Simulation summary

Formula, Symmetry, Case, Functional, Remark, Result
a-SiO2 with an OH site density of 4.1 sites/nm², -, "reaction O-H* + HfCpCl3 → O-Hf(C5H5)Cl2* + HCl (HfCpCl3 = trichloro(cyclopentadienyl)hafnium) at a full inhibitor layer of bis(dimethylamino)dimethylsilane (bound by SiMe2(NMe2)2 + H* → SiC4H12N* + C2H7N; 2.1 per nm²), less one molecule per cell,, 1.45 nm² periodic slab model", rev-vdW-DF2//r2SCAN+rVV10, not checked against measurements; one patch of a glass that a learned potential made; the reference layer relaxed to a lower form; the slab has a lower form, "apparent activation energy relative to the separated reactants 0.08 eV; Ea from the adsorbed state 0.75 eV; ΔE‡ shift of the TS level by the inhibitor (inhibited − uninhibited, best site on each) 0.41 eV; reaction energy with the products still adsorbed, referenced to the separated reactants -0.32 eV; overall energy change of reaction from isolated reactants to isolated products -0.03 eV"
monoclinic HfO2, "P2_1/c, monoclinic", "Lu_Hf, most stable configuration of each charge state", DD-r2SCAN, not checked against measurements, "charge-state -1 relaxation volume, Fermi level pinned to the valence band edge 6.0 Å³; relaxation volume for q = -1, EF at the CBM 4.7 Å³; dΔE_f/dε for (001) in-plane biaxial strain (positive in tension), q = -1, εF = 0 at the VBM -123 meV/%; formation energy change per unit tensile strain under [100] uniaxial stress, q = -1, EF at the valence band maximum -74 meV/%"
As in place of one Rh atom in the top plane of the Rh(110) surface, -, -, rev-vdW-DF2, -, height of the arsenic atom over the uppermost atoms of the pristine surface -0.04 angstrom; displacement Δr of As from its nominal lattice site 0.04 angstrom; shortest As–Rh distance 2.57 angstrom; Bader charge on As 0.11 e; max. host atom displacement 0.03 angstrom
GaInO4Zn, "R3m, rhombohedral", "Sb_In, under the most favourable growth conditions for the dopant, Δμ_Sb = -0.29 eV and Δμ_In = -1.38 eV relative to the elemental phases", r2SCAN with HSE06 band edges, not checked against measurements, charge-state +2 formation energy (EF at the VB maximum) -4.51 eV; formation energy with the Fermi level at midgap -1.48 eV